DFT results

ωB97M-V//r2SCAN+rVV10 gives the reaction Sn* + 4 F* + 3 Htfac(g) → Sn vacancy + SnF(tfac)3(g) + 3 HF(g) (tfac = trifluoroacetylacetonate) at a top Sn atom (originally bonded to 6 F) on (001) surface of SnF₄ (1.65 nm² cell) (remark: r2SCAN+rVV10 missed its lab check on which materials etch) an overall reaction energy per atom removed of 3.73 eV.
HSE06 (partly with r2SCAN force constants) + T-matrix and Boltzmann transport gives Na on Ga's site in wurtzite GaN in P63mc (charge +1, 3 unpaired electrons, no free-carrier scattering, averaged over directions) (remark: the same calculation in r2SCAN missed its lab check on dopants that give free carriers; the defect's scattering is probably a little low; leaves out scattering by the defect's spin or reorientation; the change in the bonds probably reaches beyond the atoms calculated; from a small supercell, whose images affect the defect strongly) a lattice heat conductivity for 1 × 10¹⁷ defects per cubic centimetre at 300 K of 238 W m⁻¹ K⁻¹, a κ_ph (T = 300 K, n_def = 1 × 10¹⁸ cm⁻³) of 232 W m⁻¹ K⁻¹, a lattice heat conductivity for 1 × 10¹⁹ defects per cubic centimeter at 300 K of 188 W m⁻¹ K⁻¹ and a lattice contribution to the thermal conductivity at 300 K with 1 × 10²⁰ defects per cm³ of 84.6 W m⁻¹ K⁻¹.
r2SCAN ΔSCF on r2SCAN+rVV10 geometries gives a C atom (in CH3; bonded to 3 H, and to 2 Mo of the surface) of reacted Hf(MeCp)2Me(OMe) (split into C13H17HfO (on Mo and O) and CH3 (on Mo)) on Mo(110)-(2×1) with 0.5 ML of O in threefold hollow sites (coverage 0.55 per nm²) (remark: its lab check passed, but had no case like this; other products may be lower) a C 1s core-level binding energy (CLBE, Fermi-level reference, aligned to one measured peak) of 283.48 eV.
DFT (r2SCAN) predicts that a vacancy on the La sublattice neighboring H in an interstitial position in hexagonal La₂O₃ in P3̄m1 (charge -2, C1 but nearly Cs symmetry, local vibrational mode: the highest of 3, mainly a stretch of O-H) has a change in harmonic wavenumber upon deuteration at the defect's H site of -1014.5 cm^-1, a harmonic H/D frequency ratio with the defect's H replaced by D of 1.374 and a harmonic wavenumber shift Δν for ¹⁸O-for-¹⁶O substitution at one oxygen atom 0.97 Å from the defect's hydrogen of -12.1 cm^-1.
RPBE//rev-vdW-DF2 predicts that Al(iPr-amd)(CH₃)₂* -> Al(CH₃)₂* + iPr-amd* on the Al-terminated (100) surface of NiAl (iPr-amd: N,N'-diisopropylacetamidinate) has an apparent activation energy relative to the gas-phase reactant of 0.79 eV.
RPBE//rev-vdW-DF2 gives SiH3SiH2SiH2 adsorbed on Si-terminated TaSi2(10-12) precovered with 9.2 Cl per nm² (1.53 nm² cell) (remark: the same calculation in rev-vdW-DF2 missed its lab check on clean surfaces; the surface itself rearranges; the layer rearranges into a higher form than its reference, and a lower one may exist; an adsorbed state may be short-lived; the layer has a lower arrangement that the search missed; may include a further rebuilding of the surface; the layer is metastable) a ΔΔE_ads vs. clean surface (positive = weaker binding) of 2.70 eV.
r2SCAN+rVV10 gives a single Si adatom on 4H-SiC(0001), with one H on each top Si atom (remark: not checked against measurements; the adatom is metastable, as it's lower once it enters or rearranges the surface; it has partly or wholly broken a bond of the surface) an energy of adsorption from the free atom (negative for stable adsorption) of -1.885 eV.
r2SCAN ΔSCF on r2SCAN+rVV10 geometries predicts that an O atom (in C5MoO5; bonded to C and Mo) of reacted Mo(CO)6 (split into C5MoO5 (on Ni) and CO (on Ni)) on Ni(111) (clean surface) (coverage 1.20 per nm²) (remark: its lab check passed, but had no case like this; other products may be lower) has an O 1s core-level binding energy (CLBE, Fermi-level reference, aligned to one measured peak) of 531.07 eV.
r2SCAN+rVV10 predicts that (P, N) co-doped anatase TiO₂ (1 P_Ti + 1 N_O in 16 f.u.) (lowest arrangement found, stress-free, space group P1) (remark: not checked against measurements) has an avg. bond distance for Ti of 1.939 angstrom, a smallest nearest-neighbor distance around Ti of 1.769 angstrom, an effective coordination number of Ti of 5.7, a maximum atomic displacement of Ti relative to its ideal position of 0.43 angstrom, an avg. bond distance for P of 1.570 angstrom and a smallest nearest-neighbor distance around P of 1.533 angstrom.
optB88-vdW//rev-vdW-DF2 predicts that the reaction HfF4(g) + 3/2 (CH3)3CNH2(g) → HfN(s) + CH3C(CH2)CH3(g) + 1/2 CH3C(CH3)NH(g) + 1/4 C2H4(g) + 4 HF(g) (remark: this method missed its lab check, putting depositions too far uphill) has an electronic energy change of the reaction, ΔE of 5.24 eV, a Gibbs reaction energy at 200 °C, all gases at 1 bar each of 2.83 eV, a Gibbs reaction energy at 300 °C, all gases at 1 bar each of 2.39 eV and a Gibbs reaction energy at 400 °C, all gases at 1 bar each of 1.95 eV.
RPBE//rev-vdW-DF2 gives Ti(CH₃)Cl₂ adsorbed on the N/Ti termination of TiN(100) (remark: the same calculation in rev-vdW-DF2 missed its lab check) a formation energy relative to Ti(s), CH₄(g), HCl(g) and H₂(g) of -2.43 eV.
LAK on r2SCAN geometries gives an In atom (bonded to 6 O at 2.11 to 2.27 Å) in amorphous InGaO_x (In/Ga = 3/1) (defect-free, quenched sample 5) (remark: such values missed their lab check, which had only other elements; a learned potential made the glass) a C_Q (e²qQ/h) of ¹¹⁵In of 150 MHz.
hybrid DFT (HSE06) gives substitutional B on the Mg site neighboring substitutional N on the O site in MgO (charge -1, spin 1/2, about Cs symmetry, nucleus: B with 1 N at 1.42 Å, 1 O at 1.50 Å and 1 Mg at 2.38 Å, part of the defect and with the most spin) (remark: this charge is never the stable one; in a test radical the isotropic part was over 25% off the all-electron value) an A(¹¹B) principal value (smallest in magnitude) of 734 MHz, an intermediate-magnitude principal value of the ¹¹B hyperfine tensor of 742 MHz, a ¹¹B hyperfine tensor eigenvalue of largest magnitude of 839 MHz and a core-polarization correction to the ¹¹B Fermi-contact hyperfine coupling of -23.1 MHz.
hybrid DFT (HSE06) predicts that substitutional Cu on the B site in BN in F4̄3m (charge -1, spin 1/2, about Cs symmetry, nucleus: B with 4 N at 1.51 to 1.59 Å, 2.57 Å from the atom with the most spin, mean of 2 alike) (remark: in a test radical the isotropic part was over 25% off the all-electron value) has an A(¹¹B) principal value (smallest in magnitude) of -0.41 MHz, an intermediate-magnitude principal value of the ¹¹B hyperfine tensor of -3.01 MHz, a ¹¹B hyperfine tensor eigenvalue of largest magnitude of -3.95 MHz and a core-polarization correction to the ¹¹B Fermi-contact hyperfine coupling of 0.32 MHz.
LAK on r2SCAN geometries gives an In atom (bonded to 5 O; 3.77 Å from the defect) at interstitial H (charge +1; as a hydroxyl; nearest metals Ga at 2.3 Å, In at 2.5 Å, Zn at 2.5 Å, In at 2.8 Å and In at 3.4 Å) in InGaZnO₄ with an amorphous structure (remark: such values missed their lab check, which had only other elements; a learned potential made the glass; includes a lasting rearrangement of the glass) a C_Q (e²qQ/h) of ¹¹⁵In of -227 MHz.
DFT-PBEsol gives the rearranged defect that replaces one Si with N in PdSi in Pnma (remark: not checked against measurements; may depend on the cell's size) a formation energy relative to that of off-center N on Si's site of -0.69 eV.
PBEsol on HSE06 geometries predicts that substitutional Hf on the Al site in theta-Al₂O₃ (charge 0, spin 1/2, on the Al site with 6 O at a mean 1.93 Å, about Cs symmetry, nucleus: Al with 4 O at 1.76 to 1.79 Å, 3.0 Å from the atom with the most spin, mean of 2 alike) (remark: the sign means little, as η is near 1) has a ²⁷Al quadrupolar coupling constant of -4.86 MHz.
r2SCAN on HSE06 geometries predicts that substitutional B on the Si site neighboring substitutional Ti on the Si site in β-Si₃N₄ (charge 0, spin 1/2, about Cs symmetry, nucleus: Si with 4 N at 1.73 to 1.76 Å, 3.21 Å from the atom with the most spin, mean of 2 alike) (remark: the isotropic part lacks core polarization) has a ²⁹Si isotropic hyperfine coupling constant of 5.63 MHz and an anisotropic ²⁹Si hyperfine constant b (A∥ = a + 2b) of -0.55 MHz.
harmonic transition-state theory on rev-vdW-DF2 gives the reaction Ru(CH2CHCH2)2* → Ru(CH2CHCH2)(CH2CCH2)* + H* on Ru(0001) (remark: this method missed its lab check on barriers) a log10(k_1/s⁻¹), forward step, T = 200 °C of 9.2, a log10(k_1/s⁻¹), forward step, T = 300 °C of 9.9, a log10(k_1/s⁻¹), forward step, T = 400 °C of 10.4 and a lg(k_rev/s⁻¹) at 300 °C, site-normalised, unit coverages of 5.4.
harmonic transition-state theory on r2SCAN+rVV10//rev-vdW-DF2 predicts that the dissociation of adsorbed AlH(CH₃)₂ into adsorbed AlH(CH₃) and CH₃ on the Al/Rh-terminated RhAl(110) surface bearing 5.9 Cl atoms per nm² (1.01 nm² cell) (remark: the same calculation in rev-vdW-DF2 missed its lab check on clean surfaces' barriers; the layer rearranges into a higher form than its reference, and a lower one may exist; no saddle, and the path may rise further) has a lg(k_rev/s⁻¹) at 300 °C, site-normalised, unit coverages of 8.4 and a log10 of the probability of reaction per impinging gas molecule at 300 °C, provided the layer does not block it of 0.0.
DD-PBE0 on HSE06 geometries gives substitutional Al on the Hf site neighboring substitutional Sc on the Hf site in ordered Hf₀.₅Zr₀.₅O₂ in Pc (polar orthorhombic phase, Hf and Zr in alternate (001) planes, charge -1, spin 1/2, about C1 symmetry, nucleus: Hf with 7 O at 2.05 to 2.25 Å, 3.65 Å from the atom with the most spin) (remark: this charge is never the stable one; the isotropic part lacks core polarization) an isotropic component of the ¹⁷⁷Hf hyperfine tensor of -6.53 MHz and a ¹⁷⁷Hf anisotropic hyperfine parameter b (A∥ = a + 2b) of 0.26 MHz.
BEEF-vdW on rev-vdW-DF2 geometries gives an ordered monolayer of the amine C4H11N (R-NH2 → RNH2*, R = butyl) on bare rutile SnO₂(110) (4.66 molecules per nm², 2 per cell) (remark: this kind of calculation missed its lab check; sensitive to the slab's thickness; such changes were mostly too negative; not every molecule is bonded to the surface) a work function change upon coating (vacuum level shift, no band bending) of -2.14 eV.
DD-PBE0 on HSE06 geometries predicts that substitutional Cr on the Ge site in tetragonal GeO₂ (charge -1, spin 3/2, about D2h symmetry, nucleus: O with 2 Ge at 1.84 Å and 1 Cr at 1.96 Å, 1.96 Å from the atom with the most spin, mean of 2 alike) has an a_iso(¹⁷O) of 4.60 MHz, an electron–nuclear dipolar coupling constant T for ¹⁷O (A∥ = A_iso + 2T) of -0.87 MHz, a quadrupolar coupling constant χ of oxygen-17 of 7.30 MHz and a Voronoi spin population of the atom of 0.020 electrons.
DD-PBE0 on r2SCAN geometries gives an extra Ni atom in amorphous Si2N2O (charge 0, mean over cells) (remark: not checked against measurements; a learned potential made the glass; an electronic state is unsure) an energy barrier to migrate 10 Å from the most stable site of 2.31 eV.
DD-RSH-CAM + a hydrogenic model with r2SCAN's band mass predicts that B on Pb's site in rock-salt PbSe in Fm-3m (remark: spin-orbit coupling matters here, and is left out; this method missed its lab check) has an E(0/1+) - E_VBM of 0.54 eV and an E_CBM - E(0/1+) of 0.00 eV.
PBEsol on rescaled r2SCAN geometries predicts that an unsupported (101̄0) film with a thickness of 1.19 nm, made of Re in P6₃/mmc (10 atomic layers, both faces Re-terminated and cut 0.80 Å above the next layer, 300 K, current along [0001]) (remark: not checked against measurements) has a conductance per unit width in the ballistic limit (Fermi energy shifted by -0.2 eV) of 17.5 G₀/nm, a conductance per unit width in the ballistic limit (Fermi energy shifted by -0.1 eV) of 17.5 G₀/nm, a conductance per unit width in the ballistic limit (Fermi energy shifted by +0.1 eV) of 15.9 G₀/nm and a conductance per unit width in the ballistic limit (Fermi energy shifted by +0.2 eV) of 16.0 G₀/nm.
DFT (r2SCAN) predicts that an O atom (bonded to 2 Ga and 2 Zn; 3.86 Å from the defect) at an O vacancy holding one H (charge +1; as H on metal; the missing O was bonded to 2 Ga and 1 Zn; nearest metals Ga at 1.7 Å, Zn at 2.0 Å, Ga at 2.5 Å, Zn at 2.9 Å and Ga at 3.1 Å) in amorphous GaZnO_x (Ga/Zn = 2/1) (remark: such values missed their lab check; a learned potential made the glass; includes a lasting rearrangement of the glass) has a C_Q(¹⁷O) of 2.88 MHz and an EFG asymmetry parameter η of 0.68.
DFT-PBEsol predicts that the band of the rock of CH3 bonded to Si (the highest in wavenumber of 3 such; 3 modes per cell) at the reacting site after the step SiMe3Cl → SiMe3* + Cl* on HfO₂(1̄11) (monoclinic, clean surface) (1.3 nm² cell) (remark: not checked against measurements; the product may have lower forms) has a per-cell infrared absorption intensity for light polarized normal to the surface of 13 km/mol.
rev-vdW-DF2 gives CHNH adsorbed on Al/Cu-terminated θ-CuAl₂ (101) slab a N–H bond distance in the adsorbate of 1.03 angstrom.
DFT (r2SCAN) predicts that P substituting for Mo at the metastable coincidence interface between tetragonal MoSi₂(110) and O-terminated α-quartz SiO₂(0001) (one solute atom per 1.59 nm², matched at 9:7 surface cells, rotated by 19°, SiO2 strained by 4.4% and 4%) (remark: not checked against measurements; an idealized interface, with no sites tried inside the SiO2; the partner has distorted; the clean interface may be only metastable; the host has moments that may be an artifact; the conductor would break within itself first; the fracture surfaces are metastable; the bare oxygen-rich face may have a lower form) has a free-surface segregation energy (substitutional, bulk MoSi₂ reference, solute on the MoSi₂ fracture face, negative = binding) of -7.38 eV.
rev-vdW-DF2//r2SCAN+rVV10 gives the reaction O-AlEt2* + N2H4 → O-AlEt(NHNH2)* + C2H6 (co-reactant's ligand exchange; following O-H* + AlEt3 → O-AlEt2* + C2H6; the grafted Al is bonded to one O and one OH of the surface) on α-cristobalite SiO₂(101) at a hydroxyl coverage of 4.9 nm⁻² (one OH per silanol Si) (1.63 nm² cell) (remark: r2SCAN+rVV10 missed its lab check on barriers) an energy barrier relative to the adsorbed reactants of 0.72 eV, a ΔE_TS (vs. separated reactants) of -0.40 eV and an activation barrier for the reverse reaction, starting from the adsorbed products of 0.48 eV.
harmonic transition-state theory on RPBE//rev-vdW-DF2 predicts that the reaction MoH2Cp2* → MoH2(cyclo[CCHCHCHCH])(Cp)* + H* on Si-terminated tetragonal MoSi2(112) precovered with 7.3 H per nm² (1.65 nm² cell) (remark: may be too fast, as any rise to the separated fragments isn't counted) has a log10 of the probability of reaction per impinging gas molecule at 300 °C, provided the layer does not block it of -18.0.